First-principles data

crystal; system; functional; remark; closest bonding distance of adsorbate C to surface Ta [Å]; closest bonding distance of adsorbate Zn to surface Ta [Å]; closest bonding distance of adsorbate Zn to surface N [Å]; largest-magnitude change in Zn-C bond length on adsorption (signed) [Å]; largest-magnitude change in C-H bond length on adsorption (signed) [Å]
ZnEt2 adsorbed on bare cubic TaN(100), distorted; associative (non-dissociative) adsorption at 0.65 nm⁻²; r2SCAN+rVV10; "the thin slab distorts; the surface is metastable, as it has a lower form"; 2.81; 2.80; 2.08; 0.056; 0.012